{"compound": "Hf1 O8 Ti2 V1", "space_group": "#35", "method": "r2SCAN meta-GGA", "length of lattice vector a [Å]": 6.488, "lattice parameter b [Å]": 6.573, "lattice parameter c [Å]": 6.071}
{"compound": "Co3 Fe3 Li1 Si4", "space_group": "#160", "method": "rSCAN", "net magnetic moment μ [μB/atom]": 0.57}
{"compound": "Ba2 O6 Ti1 Zr1", "space_group": "#99", "method": "DFT (PBEsol)", "V/N [Å³ per atom]": 13.7}
{"compound": "(010)-oriented N3 Nb2 Ti1 surface", "space_group": "#63", "system": "film thickness 22.9 Å", "method": "PET-OMat-S (machine-learned potential)", "surface energy σ [J m-2]": 1.78}